First-principles data

Q: What does r2SCAN meta-GGA give for YFe2Ni3 (Cmmm)?
A: The net magnetic moment is 1.09 μB per atom.

Q: What does r²SCAN+rVV10 give for CsLiCd3Te4 (C222)?
A: The net magnetic moment is 0.00 μB per atom.

Task: estimate the r2SCAN meta-GGA result for Ti3Pt4 (R-3).
Answer: net magnetic moment 0.00 μB per atom

Task: estimate the DFT (PBE) result for YCrB4 (Cmmm).
Answer: net magnetic moment 0.00 μB per atom

Task: estimate the DFT (PBE) result for LaAg2 (Imma).
Answer: net magnetic moment 0.00 μB per atom

Q: What does r²SCAN+D4 give for PI3Cl2 (Pmmn)?
A: The net magnetic moment is 0.00 μB per atom.

Q: What does r2SCAN meta-GGA give for Sr2RuTcO6 (P21/c)?
A: The net magnetic moment is 0.00 μB per atom.

Q: What does vdW-DF-cx give for TiAs2Se2S3 (C2)?
A: The net magnetic moment is 0.00 μB per atom.

Q: What does r2SCAN meta-GGA give for KLi2As (Pmmn)?
A: The net magnetic moment is 0.00 μB per atom.

Task: estimate the HSE06 hybrid DFT result for MnVO4 (I41md).
Answer: net magnetic moment 0.67 μB per atom

Q: What does r2SCAN meta-GGA give for ScHfAl4 (F-43m)?
A: The net magnetic moment is 0.00 μB per atom.

Task: estimate the DFT (PBEsol) result for La3SbSe3 (R3c).
Answer: net magnetic moment 0.00 μB per atom